First-principles data

Compound & System & Functional & Binding energy (positive if they attract) (Ca_La(0) + F_O(+1) → Ca_La–F_O(+1)) [eV] & Binding energy (positive if they attract) (Ca_La(-1) + F_O(+1) → Ca_La–F_O(0)) [eV] \\
\hline
rhombohedral perovskite LaAlO₃ & Ca_La-F_O & HSE06 & 0.16 & 0.28 \\